compound  space group  system  functional  remark  result  experiment
CsCl-type cesium fluoride  Pm-3m, #221  -  DFT-r2SCAN  -  density ρ 5.25 g/cm³; energy relative to competing phases 72 meV per atom; crystal binding energy relative to isolated atoms 3.56 eV per atom  CsF (Fm-3m): density 4.64 g/cm³ (single crystal), cohesive energy 711 kJ/mol (heats of formation)
trigonal AlPt2KO6  P-31m, #162  -  r2SCAN+rVV10  -  formation energy -1.54 eV per atom  -
BaY2NiO5  Immm  -  DFT-r2SCAN  -  total magnetic moment per atom 0.00 Bohr magnetons per atom  -
LaMgGa  P-62m  (21-31) surface  DFT-r2SCAN  -  surface energy per unit area 1.05 J m⁻²  -
HT-AlLiK2F6  -  -  DFT-r2SCAN  -  density ρ 3.04 g/cm³; energy relative to competing phases -29 meV per atom; crystal binding energy relative to isolated atoms 4.70 eV per atom  AlLiK2F6 (high-temperature form, P3m1): density 2.996 g/cm³ (single crystal, directly measured density)
rhombohedral Ti2LaAgO6  R32, #155  -  DFT-r2SCAN  -  total magnetic moment per atom 0.00 Bohr magnetons per atom  -
CuFeSe2  Fmm2  -  a study of an altermagnet's splitting in HSE06 (with r2SCAN's k-mesh correction)  -  average altermagnetic spin splitting (HSE06) 0.069 eV  -
orthorhombic Cs2SiAs2  Ibam, #72  -  DFT-HSE06  -  calculated minimum direct energy gap 2.23 eV  -
Mg2VB6  P6/mmm  -  DFT-PBE  -  total magnetic moment per atom 0.00 Bohr magnetons per atom  -
triclinic C3H3S2I  P-1, #2  -  r2SCAN+D4  -  total magnetic moment per atom 0.00 Bohr magnetons per atom  -
orthorhombic NdLiGeO4  Pbcn, #60  -  DFT-HSE06  4f levels left out  calculated band gap 6.15 eV  -
orthorhombic NiTeO3·H2O  Cmc2_1, #36  -  r2SCAN+U  -  maximum on-site magnetic moment 1.71 Bohr magnetons; magnetic polarization J 0.00 T; energy of the lowest non-ferromagnetic order relative to the ferromagnetic state -11 meV per magnetic atom  -
BaMg5Sb4  P-3m1  -  DFT-r2SCAN  -  density ρ 4.22 g/cm³; energy relative to competing phases 20 meV per atom; crystal binding energy relative to isolated atoms 2.80 eV per atom  -
tetragonal Ga2BaSe4  P4/nbm, #125  -  DFT-r2SCAN  -  calculated band gap 2.27 eV  -
tetragonal LuCsI4  I-4, #82  -  DFT-HSE06  -  calculated band gap 4.57 eV  -
orthorhombic indium(I) iodide (InI)  Cmcm, #63  -  r2SCAN+rVV10  -  total magnetic moment per atom 0.00 Bohr magnetons per atom  -